Calculated properties

According to PBEsol ΔSCF on r2SCAN+rVV10 geometries, a C atom (in CH3; bonded to 3 H, and to Si of the surface) of reacted InMe3 (split into CH3In (on Co and Si), CH3 (on Co and Si) and CH3 (on Si)) on Si-terminated bare CoSi2(111) surface (outermost trilayer Si-Co-Si) (0.91 nm⁻² coverage) (remark: its lab check passed, but had no case like this; other products may be lower) has a binding energy of the C 1s photoemission line (zero at the Fermi level, calibrated using one measured line) of 283.54 eV.
According to hybrid DFT (HSE06), a defect pair of a gallium antisite on the arsenic site and a boron substitutional on gallium in ZB GaAs (charge -1, spin 1/2, about Cs symmetry, nucleus: Ga with 4 As at 2.46 to 2.47 Å, 6.21 Å from the atom with the most spin, mean of 2 alike) has a spin-up minus spin-down electron count in the atom's Voronoi cell of 0.024 electrons, a net s-electron spin within the atom's projector augmented-wave sphere of 0.004 electrons, a p contribution to the site's PAW-sphere spin magnetisation of 0.015 electrons and a d-projected spin magnetization within the atom's PAW sphere of 0.003 electrons.
According to collision-limit rate theory on ωB97M-V//ωB97X-D3(BJ), the gas-phase protolysis Rh(hfac)(CO)2 + HN(CH3)2 → Rh(N(CH3)2)(CO)2 + Hhfac (Hhfac: hexafluoroacetylacetone (enol), hfac: hexafluoroacetylacetonate) (remark: this method missed its lab check on rates; no saddle was found, and the real rate may be far lower) has a common logarithm of an upper bound on the second-order rate coefficient in cm³ molecule⁻¹ s⁻¹ at 100 °C in the infinite-pressure limit of -30.4, a common logarithm of an upper bound on the second-order rate coefficient in cm³ molecule⁻¹ s⁻¹ at 200 °C in the infinite-pressure limit of -25.6, a common logarithm of an upper bound on the second-order rate coefficient in cm³ molecule⁻¹ s⁻¹ at 300 °C in the infinite-pressure limit of -22.5 and a common logarithm of an upper bound on the second-order rate coefficient in cm³ molecule⁻¹ s⁻¹ at 400 °C in the infinite-pressure limit of -20.3.
According to DFT (r2SCAN), interstitial Zn in amorphous W36Si14N50 (seeded in the largest open-volume sites and relaxed, site-averaged) (remark: a learned potential made the glass) has a q_Bader(Zn) at the energy minimum of 1.01 e, a QTAIM atomic volume of Zn at the equilibrium position of 11.7 Å³, a magnetic moment on Zn at its relaxed site of 0 μ_B and a d_NN of Zn at its relaxed site of 2.02 Å.
At the optB88-vdW//rev-vdW-DF2 level, CH3C* + O* → CH2C* + OH* on Rh(100) (remark: not checked against measurements) shows a reaction energy for separately adsorbed reactants and products of 0.13 eV.
At the r2SCAN on HSE06 geometries level, Cd on Ga's site next to Cd on Ga's site in zinc-blende GaP (F-43m) (charge -1, spin 1/2, about C2v symmetry, nucleus: P with 2 Ga at 2.30 Å and 2 Cd at 2.52 Å, with the most spin) (remark: the isotropic part lacks core polarization) shows an isotropic hfcc a(³¹P) of 107 MHz and a ³¹P anisotropic hyperfine coupling constant b (A∥ = a + 2b) of 106 MHz.
At the rev-vdW-DF2 level, the band of the bend of OH bonded to Si (mixed with the Si-O stretch of OH bonded to Si; motion of the slab's own bonds; the highest in wavenumber of 3 such; 2 modes per cell) at the reacting site before the step O-H* + O-Si(nPr)Cl2* → (O)2Si(nPr)Cl* + HCl (earlier: Si(nPr)Cl3 binds at O-H and loses Cl as HCl) on amorphous SiO2 with a surface OH density of 4.1 nm⁻² (lateral cell size 1.5 nm²) (remark: such values missed their lab check in r2SCAN+rVV10; one small patch, and a learned potential made the glass) shows a harmonic vibrational frequency (intensity-weighted average) of 1026 cm⁻¹.
At the hybrid DFT (HSE06) level, an interstitial molybdenum atom in cubic ordered Ga0.875Al0.125As (F-43m) (alloy with ordered site occupancies) (remark: a lower state may be missing; unreliable, as a larger cell changes the relaxation energy greatly; this method missed its lab check on levels) shows a lattice reorganization energy λ (h⁺ capture, initial q = 0) of 0.16 eV and an average phonon energy for hole capture in charge state 0 of 24 meV.
According to DFT (r2SCAN), a Ga atom (bonded to 4 O; 3.83 Å from the defect) at interstitial H (charge -1; as a hydroxyl; nearest metals In at 2.5 Å, In at 2.6 Å, Ga at 2.6 Å, In at 2.6 Å and In at 2.8 Å) in non-crystalline In–Ga–Zn oxide with [In]:[Ga]:[Zn] = 3:2:1 (remark: not checked against measurements; a learned potential made the glass; it may ionize in a larger cell; metals trap two of the electrons, and in HSE06 such forms are almost never as stable as charge +1; without the cell's charged background, about 0.2 eV higher per unit of positive charge; with the core hole its sign may differ) has an initial-state gallium 1s core-electron binding energy minus its mean value in the film without defects of 0.20 eV and an initial-state ΔBE(Ga 1s) vs. the same atom without the defect of 0.02 eV.
At the DFT-PBEsol level, an α-In2Se3-type monolayer of GaInSe3 (Se-Ga-Se-In-Se from the bottom) (the polar form is the one with its fourfold metal below, in the reversed form with its fourfold metal above, on the polar form's lattice) (remark: not checked against measurements) shows a total energy minus that of the polar structure of 352.50 meV per 5-atom cell and an electrostatic potential jump across the slab, top minus bottom vacuum of 1.062 V.
At the r2SCAN with a full core hole level, an O atom (neighbours Ga at 1.81 Å (which has 4 O), In at 2.10 Å (6 O), In at 2.11 Å (6 O); 3.83 Å from the defect) at an O vacancy (charge +2; the missing O was bonded to 1 In and 2 Ga; nearest metals Ga at 1.8 Å, Ga at 2.2 Å, In at 2.7 Å, Ga at 3.5 Å and Ga at 3.5 Å) in amorphous ternary oxide containing indium and gallium in a mole ratio of 1 to 2 (convolved with a 1 eV broadening function, energies calibrated on the observed peak of ZnO) (remark: not checked against measurements; a learned potential made the glass; includes a lasting rearrangement of the glass) shows an O K-edge XAS peak cross-section (1st of 2 peaks) of 1.18 Mb and an oxygen K-edge photoabsorption cross section at peak 2 of 2 of 0.90 Mb.
At the DFT (LDA) level, ZnO with 25% cation-site Be doping in the layered-hexagonal (h-BN-type) phase, layers held planar (in-plane lattice fixed to that of wurtzite (0001) at -2% biaxial strain, one Zn36Be12O48 special quasirandom structure) (remark: not checked against measurements) shows a ΔE vs. wurtzite film of 311.4 meV per formula unit.
At the r2SCAN+rVV10 level, the short-circuited TiN(111)/wz-Al0.67Sc0.33N(0001)/TiN(111) heterostructure with each electrode terminated by its Ti plane (8 cation planes thick, ordered alloy with zigzag chains of the rarer cation, rock-salt TiN strained to fit the film, abrupt single-domain model, polarized from bottom to top, with one N moved from the film's outermost layer into the electrode at the bottom interface, one per 55 Å², neutral cell, planes counted from the interface that the polarization points away from) (remark: not checked against measurements; the electrode is strained by up to 5.6%) shows a change in band position relative to the Fermi level in cation plane 1 on introducing the defect of 0.09 eV, a change in band position relative to the Fermi level in cation plane 2 on introducing the defect of -0.06 eV, a change in band position relative to the Fermi level in cation plane 3 on introducing the defect of -0.07 eV, a change in band position relative to the Fermi level in cation plane 4 on introducing the defect of -0.03 eV, a change in band position relative to the Fermi level in cation plane 5 on introducing the defect of -0.01 eV and a change in band position relative to the Fermi level in cation plane 6 on introducing the defect of -0.02 eV.
At the optB88-vdW//rev-vdW-DF2 level, SiCl4* on Si-terminated NbSi2(10-12) precovered by CH3* at 6.5 nm⁻² (simulation cell of 1.53 nm² in the surface plane) (remark: the same calculation in rev-vdW-DF2 missed its lab check on clean surfaces; the surface itself rearranges; may include a further rebuilding of the surface) shows an adsorption energy ΔE_ads (exothermic negative) of -0.51 eV and a ΔΔE_ads vs. clean surface (positive = weaker binding) of 0.01 eV.
At the ωB97M-V/C-PCM//B3LYP-D4 level, the aqueous cleavage of the Si-C bond of Si(OSiH3)(OH)2-CH3 (a cluster model of a low-k organosilicate) by HF with H3O⁺ (3 further explicit waters, etchant at 1 mol/L, its parts already together, associative path) (remark: this method missed its lab check) shows a free energy of the pre-reaction complex with respect to the isolated reactants at 25 °C of 23.2 kJ/mol, a G_rel of the Si–F bond-forming, H-transfer transition state TS1 (25 °C, zero at separated reactants) of 50.3 kJ/mol, a Gibbs free energy of the intermediate (adduct) relative to the separated reactants at 25 °C of 22.3 kJ/mol, a ΔG‡ of TS2 for Si–C cleavage with 2 H transfers at 25 °C, measured from the separated reactants of 157.4 kJ/mol and a free energy of the product complex with respect to the isolated reactants at 25 °C of -81.7 kJ/mol.
At the B3LYP-D4/C-PCM with 12 explicit outer waters level, Pt(C10H12N2O8)²⁻ (aq) (square planar, singlet, ligand bound by 2 amine N and 2 carboxyl O; ligand, in any protonation state: ethylenediaminetetraacetate) shows a mean length of the Pt–N bonds to the ligand's amine donors of 2.041 Å, a ⟨r(Pt–O_carboxyl)⟩ of 2.061 Å, a total number of HBs donated to the outer solvating waters of 0.00 and a number of solute–outer water hydrogen bonds with the solute as acceptor of 10.
At the collision-limit rate theory on PBE0-D3(BJ)//ωB97X-D3(BJ) level, the gas-phase protolysis Cu(P(CH3)3)(acac) + HCOOH → Cu(P(CH3)3)(HCOO) + Hacac (Hacac: acetylacetone (enol), acac: acetylacetonate) (remark: the same calculation in ωB97M-V missed its lab check on rates; no saddle was found, and the real rate may be far lower) shows a common logarithm of an upper bound on the second-order rate coefficient in cm³ molecule⁻¹ s⁻¹ at 100 °C in the infinite-pressure limit of -9.7, a common logarithm of an upper bound on the second-order rate coefficient in cm³ molecule⁻¹ s⁻¹ at 200 °C in the infinite-pressure limit of -9.5, a common logarithm of an upper bound on the second-order rate coefficient in cm³ molecule⁻¹ s⁻¹ at 300 °C in the infinite-pressure limit of -9.5 and a common logarithm of an upper bound on the second-order rate coefficient in cm³ molecule⁻¹ s⁻¹ at 400 °C in the infinite-pressure limit of -9.4.
At the ωB97M-V/C-PCM//B3LYP-D4 level, the scission of the Si-N bond of Si(OH)3-NHSiH3 (a Si3N4 model cluster) by HF2⁻ in aqueous solution (4 added explicit waters, c(etchant) = 1 mol/L, along the associative path) (remark: this method missed its lab check; ωB97M-V's Si-N barriers are far below those from measured etch rates) shows an activation free energy at 25 °C (largest rise from the reactants or any earlier minimum) of 52.5 kJ/mol and a log10 of the reaction rate per bond in 1/s from the Eyring equation at 25 °C with 1 M etchant of 3.6.
According to DLPNO-CCSD(T)/CBS//B3LYP-D4 plus ωB97M-V/SMD solvation, the aqueous oxidation of the Si-H bond of Si(SiH3)(OH)2-H (a cluster model of silicon) by H2O2 with F⁻ (3 further explicit waters, etchant at 1 mol/L, its parts already together, an alternative to the lowest path found, multistep oxidation) (remark: this method missed its lab check) has an activation free energy at 25 °C (largest rise from the reactants or any earlier minimum) of 90.9 kJ/mol.
At the hybrid DFT (HSE06) level, the oxygen vacancy near the interface between Al2O3 and In-terminated InP(001) (0.1 Å into the amorphous Al2O3 from interface 1, the upper cation-terminated (001) face of InP against Al2O3) (remark: one site in one model; shallow levels aren't counted; includes a wider rearrangement of the stack; a lower structure may be missing) shows a thermodynamically stable charge state for E_F at the InP valence band maximum of 2 e and a stable charge q at the InP conduction-band edge Fermi level position of 0.00 e.
According to RPBE//r2SCAN+rVV10, the removal of one surface atom as AuCl2(g) on Cl-covered Au(111) at a coverage of 20.6 Cl atoms/nm², starting from the clean surface (lateral cell area of 0.87 nm²) (remark: not checked against measurements; a lower structure may exist; a rebuilt layer, which a real surface needn't reach; an upper bound) has a lowest removal energy found among the sites, with any ligands supplied by the surface of 0.14 eV.
According to hybrid DFT (HSE06), a vanadium substitutional on hafnium in monoclinic HfO2 (charge -1, spin 1, about C1 symmetry, nucleus: O with 3 Hf at 2.12 to 2.22 Å and 1 V at 2.15 Å, 2.15 Å from the atom with the most spin) has a p contribution to the site's PAW-sphere spin magnetisation of -0.004 electrons.
At the HSE06 on r2SCAN geometries level, a Zn atom (bonded to 4 O; 2.96 Å from the defect) at interstitial H (charge -1; as a hydroxyl; nearest metals Zn at 2.5 Å, Zn at 2.6 Å, Zn at 3.0 Å, Ga at 3.0 Å and Zn at 3.2 Å) in amorphous Ga-Zn oxide (Ga:Zn = 1:1) (remark: such values missed their lab check; a learned potential made the glass; metals trap two of the electrons) shows a nuclear quadrupole coupling constant C_Q of ⁶⁷Zn of 11.8 MHz.
According to DFT (r2SCAN), AlAs (F-43m) (in uniaxial strain normal to (100), lateral lattice held) (remark: on a k-mesh that may miss the band edges) has a calculated energy gap E_g at tensile strain ε = 0% of 1.81 eV, a calculated energy gap E_g at tensile strain ε = 1.2% of 1.78 eV, a calculated energy gap E_g at tensile strain ε = 3% of 1.75 eV, a calculated energy gap E_g at tensile strain ε = 6% of 1.69 eV, a calculated energy gap E_g at tensile strain ε = 9% of 1.63 eV and a calculated energy gap E_g at tensile strain ε = 12% of 1.34 eV.
According to RPBE//r2SCAN+rVV10, the reaction SiHCl* → SiCl* + H* (decomposition of an adsorbed fragment; the group's H moves to a surface Ge atom that is two bonds from its site) bridging the two atoms of one dimer (Ge and Ge) on 2×1-reconstructed Si(001) surface with its top layer of Ge, otherwise clean (periodic cell with a 2.36 nm² cross section) (remark: not checked against measurements) has an energy change of the reaction of 0.34 eV.
At the hybrid DFT (HSE06) level, a defect pair of an interstitial hydrogen atom and a scandium substitutional on aluminum in wurtzite AlN (P63mc) (0 charge state, S = 1/2, symmetry close to Cs) (remark: this charge is never the stable one) shows a total spin population on the Al atoms of 0.06 electrons, a total spin population on the H atoms of 0.53 electrons, a total spin population on the N atoms of 0.39 electrons and a total spin population on the Sc atoms of 0.02 electrons.
According to rev-vdW-DF2, the reaction Ru(EtCp)(dmpd)* → Ru(EtCp)* + dmpd* on Ru(10-15) (dmpd: 2,4-dimethylpentadienyl) (remark: this method missed its lab check) has an intrinsic activation energy of the surface step, from the adsorbed reactant of 0.19 eV and a transition-state level on the energy profile, with the gas-phase reactant as zero of -3.93 eV.
At the LAK with a full core hole on r2SCAN geometries level, an O atom (of a hydroxyl; neighbours In at 2.12 Å (which has 5 O), In at 2.19 Å (6 O); H at 0.988 Å; 0.99 Å from the defect) at interstitial H (charge +1; as a hydroxyl; nearest metals In at 2.5 Å, In at 2.6 Å, In at 2.7 Å, In at 2.8 Å and In at 3.0 Å) in amorphous In2O3 (1 eV broadening, energy scale calibrated to ZnO's measured peak) (remark: such values missed their lab check; a learned potential made the glass) shows an O K-edge absorption onset at a cross section of 0.25 Mb of 533.16 eV, an O K-edge XAS intensity-weighted average energy (IWAE, 528–548 eV) of 539.44 eV, an oxygen K-edge absorption peak energy (1st of 3 peaks) of 534.7 eV, an O K-edge absorption peak energy (2nd of 3 peaks) of 536.8 eV and an energy of the 3rd of 3 peaks in the O K-edge XAS spectrum of 540.8 eV.
At the DFT (r2SCAN) level, a Ga atom (bonded to 5 O; 3.28 Å from the defect) at interstitial H (charge -1; as H on metal; nearest metals Ga at 1.5 Å, Ga at 2.3 Å, Ga at 2.9 Å, Ga at 3.3 Å and In at 3.4 Å) in amorphous ternary oxide containing indium and gallium in a mole ratio of 1 to 5 (remark: such values missed their lab check; a learned potential made the glass; usually not the lowest form at this charge) shows a ⁷¹Ga quadrupolar coupling constant C_Q of -19.8 MHz and an electric-field-gradient (EFG) asymmetry η of 0.65.
According to rev-vdW-DF2, an ordered monolayer of the amine C12H27N (R-NH2 → RNH2*, R = dodecyl) on unpassivated θ-TaN(0001), Ta-terminated (areal density 5.38 nm⁻², 2-molecule supercell) (remark: this kind of calculation missed its lab check) has a height of the monolayer's topmost atom above that of the uncoated surface, excluding hydrogen atoms of 16.2 Å.
At the RPBE//r2SCAN+rVV10 level, the reaction NH3(g) → NH2* + H* (dissociative adsorption) at two bonded surface atoms (bare C and bare C) on diamond (110) face with all other surface sites capped by H atoms (1.07 nm² slab cell) (remark: r2SCAN+rVV10 missed its lab check on barriers) shows a surface reaction barrier from the adsorbed reactant, E_act of 1.54 eV, a transition state energy with respect to the isolated reactants of 1.55 eV and a backward reaction barrier of 2.72 eV.
According to DFT-PBEsol, the band of the N-H stretch of weakly hydrogen-bonded NH bonded to two Si (the lower in wavenumber of 2 such; one mode per cell) at the reacting site before the step N-HfCl3* + NH3 → N-HfCl2(NH2)* + HCl (earlier: HfCl4 binds at N-H and loses Cl as HCl) on β-Si3N4(0001) with 6.0 NH2 and 6.0 NH per nm² (1.5 nm² cell) (remark: such values missed their lab check in r2SCAN+rVV10) has a harmonic vibrational frequency of 3158 cm⁻¹.